With DFT-r2SCAN, we obtain for stannite Cu$_2$HgSnSe$_4$ a net moment of 0.00 μB/atom.